Calculated properties

| crystal | system | theory | remark | C_Q (e²qQ/h) of ¹⁷O [MHz] |
|---|---|---|---|---|
| amorphous InGaZnO<sub>4</sub> | O atom (bonded to 3 In and 1 Ga; 2.72 Å from the defect) at interstitial H (charge -1; as a hydroxyl; nearest metals Zn at 2.5 Å, Ga at 2.6 Å, Ga at 2.6 Å, Zn at 2.7 Å and In at 3.0 Å) | LAK on r2SCAN geometries | such values missed their lab check; a learned potential made the glass; it may ionize in a larger cell; metals trap two of the electrons, and in HSE06 such forms are almost never as stable as charge +1; includes a lasting rearrangement of the glass | 1.45 |